Calculated properties

cubic silicon carbide [No. 216], PKA on the C sublattice, 184-atom cell, T = 0 K, struck atom bound to 4 Si atoms, initial momentum tilted about 3° from [100] and 52° from the direction of a bonding partner, C atom 4.3 Å forward along the recoil axis at a lateral offset of 0.2 Å; r2SCAN molecular dynamics (remark: not checked against measurements; from the kinematics of one head-on collision with a free atom); minimum hydrogen ion kinetic energy to reach the recoil threshold for any stable defect 63.0 eV; minimum helium ion kinetic energy to reach the recoil threshold for any stable defect 24.0 eV; minimum boron ion kinetic energy to reach the recoil threshold for any stable defect 18.0 eV; minimum fluorine ion kinetic energy to reach the recoil threshold for any stable defect 19.0 eV; minimum argon ion kinetic energy to reach the recoil threshold for any stable defect 25.3 eV; minimum arsenic ion kinetic energy to reach the recoil threshold for any stable defect 37.8 eV
AlN in the flat-layer P6_3/mmc-type hexagonal structure (planarity imposed), with Mg on 4.17% and Sn on 4.17% of cation sites, zero pressure, one Al44Mg2Sn2N48 SQS; r2SCAN+rVV10; ECN(Al) 4.6; mean Al bond length 1.948 Å; ECN(Mg) 4.8; mean Mg bond length 2.076 Å; ECN(Sn) 4.9; mean Sn bond length 2.068 Å
Ta(CH3)3Cl* → Ta(CH3)2Cl* + CH3* on the N-terminated ε-TaN(10-11) surface; harmonic transition-state theory on optB88-vdW//rev-vdW-DF2 (remark: the same calculation in rev-vdW-DF2 missed its lab check on barriers); log10 kf(200 °C) in s⁻¹ 7.6; log10 kf(300 °C) in s⁻¹ 8.5; log10 kf(400 °C) in s⁻¹ 9.2; log10 of the reverse rate constant in s⁻¹ at 300 °C, per site at unit coverages 3.6
the gas-phase reaction Se(hmds)2 → Se(hmds) + hmds, hmds: bis(trimethylsilyl)amido; PBE0-D3(BJ); interatomic distance from selenium to the nitrogen atom of the leaving ligand in the reactant 1.857 Å; total Wiberg-Mayer bond order to the leaving ligand 0.93; compliance-based force constant of the bond that breaks 277 N/m; Bader charge of the leaving ligand in the reactant -0.35 e; electronic dissociation energy to unrelaxed fragments 260 kJ mol⁻¹
cubic tantalum metal [No. 229], random distribution of interstitial oxygen, c = 3.0/100 per lattice site; GGA-PBEsol; theoretical density 17.0 g/cm3; volume dilatation referred to a perfect lattice of as many sites (uncertain by no less than 0.5 percentage points) 1.1 %
substitutional F at the Ta site 0.8 Å below the Si-terminated TaSi2(10-12) surface, relaxed F position: off-site; r2SCAN+rVV10 on rescaled rev-vdW-DF2 geometries (remark: the same calculation in rev-vdW-DF2 missed its lab check on pure metals; metastable, as the impurity lies lower away from the site); E_f(F_Ta) vs. HF(g) − 0.5 H2(g) and solid Ta 1.58 eV; impurity segregation energy, E(this site) − E(same site type 4.2 Å deep) -2.95 eV
Al(CH3)2Cp adsorbed on Al/Ir-terminated IrAl(110); r2SCAN+rVV10//rev-vdW-DF2 (remark: the same calculation in rev-vdW-DF2 missed its lab check); formation energy (against Al(CH3)2Cp(g)) -3.63 eV; formation energy with Al(s), CH4(g) and H2(g) as reference states 4.26 eV
dissociation of adsorbed HCl into adsorbed Cl and H on Ir(111) with 5.8 preadsorbed O atoms per nm², 1.03 nm² surface supercell; harmonic transition-state theory on optB88-vdW//rev-vdW-DF2 (remark: the same calculation in rev-vdW-DF2 missed its lab check on clean surfaces' barriers); log10 of the reverse rate constant in s⁻¹ at 300 °C, per site at unit coverages 5.9
cubic silicon [No. 227], (111) cleavage through a layer of substitutional Be on Si sites, beryllium sheet concentration 1.95/nm², equivalent to 1 in every 4 primitive planar cells, neutral supercell, split at an interlayer distance of 2.36 Å; r²SCAN; traction at a rigid opening displacement of 0.25 Å 15.9 GPa; traction at a rigid opening displacement of 0.45 Å 20.0 GPa; traction at a rigid opening displacement of 0.58 Å 20.6 GPa; traction at a rigid opening displacement of 0.65 Å 20.5 GPa; traction at a rigid opening displacement of 0.9 Å 18.7 GPa; traction at a rigid opening displacement of 1.4 Å 12.3 GPa
clean (111) facet of Cu, reaction Hf(NMe2)4 → C8H23HfN4* + H* (by C-H scission; Hf(NMe2)4 = tetrakis(dimethylamido)hafnium) at a full inhibitor layer of iodoethane (bound by EtI → C2H5* + I*; 2.7 per nm²), 10 Pa gas pressure, 1.48 nm² cell; transition-state theory on optB88-vdW//r2SCAN+rVV10 (remark: not checked against measurements; the inhibitors move aside, over an unknown barrier; with estimated vibrations); Arrhenius Ea of the reaction from the adsorbed state at 250 °C 0.90 eV; log10 k_fwd (k_fwd in s⁻¹, adsorbed reactant) at 250 °C 1.3; log10 of the reactive sticking coefficient at 250 °C -10.4
InGaZnO4 (amorphous, quench rate = 3 K/ps), Ga atom (bonded to 4 O; 3.85 Å from the defect) at an O vacancy (charge +2; the missing O was bonded to 1 In, 1 Ga and 2 Zn; nearest metals Zn at 2.1 Å, Zn at 2.3 Å, In at 2.5 Å, Zn at 3.0 Å and Ga at 3.1 Å); r²SCAN (remark: not checked against measurements; a learned potential made the glass; includes a lasting rearrangement of the glass; without the cell's charged background, about 0.2 eV higher per unit of positive charge; with the core hole its sign may differ); Ga 1s BE shift (initial state only) vs. mean Ga BE of the defect-free film -0.40 eV; Ga 1s binding energy shift in the initial-state approximation, relative to the same atom without the defect -0.06 eV
Y + Sn system (two neutral atoms in free space), lowest state identified, negative values mean the tin end is negative; scalar-relativistic r2SCAN; μ at 0.7 Å separation -4.44 D; μ at 0.8 Å separation -5.36 D; μ at 0.9 Å separation -5.89 D; μ at 1 Å separation -6.46 D; μ at 1.1 Å separation -6.82 D; μ at 1.2 Å separation -6.86 D